DFT results

(110)-oriented orthorhombic NiTeO4 surface (space group #74), 4.3 Å film | HISS (remark: not the ground state) | valence band maximum below the vacuum level: 8.16 eV
hexagonal SnAl3Ni4RuLa6 (space group #187), neutral Ru_Ni (12-fold site), 30-atom cell | vdW-DF-cx (remark: doubtful: the average over energy may be far from the value at the Fermi level itself, and can even change the other way) | electronic density of states near the Fermi level (within about 0.4 eV): 0.916 states/eV per atom
Fr2WBr6 (space group Fm-3m), (111) surface, 18.5 Å film | BEEF-vdW | surface energy per unit area: 0.13 J m⁻²
monoclinic In4AlGa5As8Bi2 (space group #5) | PET-OMat-S (machine-learned potential) | formation energy from the elements: -0.19 eV per atom
(110)-oriented tetragonal Fe-Pt-Zn compound FePt5Zn4 surface (space group #123), 6.0 Å film | DFT (PBEsol) | net magnetization: 0.37 Bohr magnetons per atom
gold indium telluride AuInTe2, neutral Vac_Au in a sheet, 32-atom cell | HSE06 hybrid DFT | calculated maximum bandgap in the neighbourhood of the Fermi energy: 1.208 eV | calculated E_gap (HOMO-LUMO): 1.208 eV | total magnetization of the cell: 1 Bohr magnetons | largest local magnetic moment (spin contribution): 0.299 Bohr magnetons
AuAg3In8 (space group Pm-3m) | r2SCAN+SOC | electronic density of states near the Fermi level (within about 0.4 eV): 0.345 states/eV per atom
Li2TeCl6 (space group P-31m), sheet, 3 layers | HSE06+D3 | valence band maximum below the vacuum level: 7.70 eV
Zn4P6N12Se (space group I-43m) | HSE06 hybrid DFT | calculated maximum bandgap in the neighbourhood of the Fermi energy: 5.808 eV | calculated E_gap (HOMO-LUMO): 5.808 eV
monoclinic SnAg2SSe2 (space group #8), Cd_Ag, 1 in 12 | PET-MAD-S 1.6 (machine-learned potential) | substitution energy E_sub: -0.95 eV
tetragonal Rh-Pt-Zn compound RhPt3Zn4 (space group #123), Pd_Pt (site 2 of 3), 8.33% Pd | DFT (PBEsol) | electronic density of states near the Fermi level (within about 0.4 eV): 0.257 states/eV per atom
D03 Fe3Ge, Ga_Ge, 1 in 8 | r2SCAN+rVV10 | electronic density of states near the Fermi level (within about 0.4 eV): 0.780 states/eV per atom | electron spin polarization in an energy window around EF: -50.78 % | total magnetization of the cell: 56.56 Bohr magnetons | largest local magnetic moment (spin contribution): 2.682 Bohr magnetons
TlCaTeI, S_I in a sheet, 1 in 9 | DFT (PBEsol) (remark: doubtful) | valence band maximum below the vacuum level: 5.93 eV
monoclinic indium gallium aluminum nitride InGaAl2N4 (space group #6) | RS-DDH | calculated maximum bandgap in the neighbourhood of the Fermi energy: 3.264 eV | calculated E_gap (HOMO-LUMO): 3.264 eV
TiPt2Ga (space group Pmmn), neutral Ga vacancy, 32-atom cell | HISS | electronic density of states near the Fermi level (within about 0.4 eV): 0.338 states/eV per atom
monoclinic Hf4O3N2 (space group #12) | MACE-MPA-0 (machine-learned potential) | formation energy from the elements: -2.39 eV per atom